Computed values

Task: estimate the PBE result for BaSrTi₂O₆ (#225) (remark: doubtful: it includes the strain energy of another functional's geometry).
Answer: energy of mixing from SrTiO3 and BaTiO3 in the I4/mcm structure 6.371 meV/atom